We ran VASP (PBE+U) on Hg–S in GaN and found that its nonradiative hole capture barrier is 0.0710 eV, its log10 of the hole-capture rate coefficient is -6.96 cm³/s and its PL emission energy is 2.42 eV.
We ran VASP (HSE06 on PBE+U geometries) on Al8Ga22In6N36 containing mercury as an impurity and found that its nonradiative hole capture barrier is 0.315 eV and its PL emission energy is 1.79 eV.
When Al3Ga33N36 containing zinc as an impurity is calculated with VASP (HSE06 on PBE+U geometries), the nonradiative hole capture barrier is 0.113 eV and the PL emission energy is 2.56 eV.
We ran HSE06 configuration-coordinate curves (equal parabolas), with PBE+U band edges corrected to HSE06 on Al8Ga28N36 containing arsenic as an impurity and found that its nonradiative hole capture barrier is 0.0969 eV.
When Al12Ga20In4N36 containing mercury as an impurity is calculated with VASP (PBE+U), the nonradiative hole capture barrier is 0.240 eV and the PL emission energy is 2.15 eV.
We ran HSE06 configuration-coordinate curves (equal parabolas), with PBE+U band edges corrected to HSE06 on Al9Ga27N36 containing calcium as an impurity and found that its nonradiative hole capture barrier is 0.100 eV.
When Al4Ga29In3N36 containing mercury as an impurity is calculated with VASP (PBE+U), the nonradiative hole capture barrier is 0.377 eV and the radiative capture coefficient C_n is 0.267 10⁻¹³ cm³/s.